First-principles data

crystal & theory & remark & reaction Gibbs free energy (T = 300 °C, p = 1 bar) [kJ/mol] & reaction Gibbs free energy (T = 400 °C, p = 1 bar) [kJ/mol] \\
\hline
gas-phase ligand exchange between Ir(CH$_2$CHCH$_2$)(CO)$_3$ and Al(CH$_3$)$_3$ to form Ir(CH$_3$)(CO)$_3$ and Al(CH$_2$CHCH$_2$)(CH$_3$)$_2$ & ωB97M-V//ωB97X-D3(BJ) & not checked against measurements & 33.1 & 30.2 \\